monoclinic BaPO3 [P2_1/c, No. 14], uniaxial strain ε = -1.5% along [100]
functional: DFT (PBEsol)
remark: doubtful
mean electron effective mass: 1.67 m_e

rhombohedral MoS2, +2.4% strain along [11-20], no Poisson relaxation
functional: DFT-LDA
remark: doubtful
mean electron effective mass: 0.66 m_e
expt.: MoS2 (P63/mmc): electron mass = 0.85 m_e (approximate, electron-doped surface layer, density of order 1e13 cm-2, ARPES)

trigonal In4Se3S [P3m1, No. 156]
functional: PBEsol+D3
mean electron effective mass: 0.08 m_e

tetragonal B2TaNbO8 [I-4m2, No. 119], uniaxial strain ε = +2% along [110]
functional: DFT (PBEsol)
remark: doubtful: the result may have an error that comes from the set-up or the analysis
mean electron effective mass: 3.32 m_e

trigonal HgZn3S4 [P3m1, No. 156], under biaxial strain of -1.5% in the (0001) plane
functional: DFT (PBE)
mean electron effective mass: 0.13 m_e

h-BN [P6_3/mmc, No. 194], under biaxial strain of -3% in the (0001) plane
functional: GFN1-xTB (tight binding)
mean electron effective mass: 0.70 m_e

trigonal WMo3SeTe7 [P3m1, No. 156], under biaxial strain of -0.75% in the (0001) plane
functional: r2SCAN+rVV10
mean electron effective mass: 0.55 m_e

rhombohedral MgZnSiGeO6 [R3, No. 146], uniaxial strain ε = +1% along [0001]
functional: RPBE
mean electron effective mass: 0.32 m_e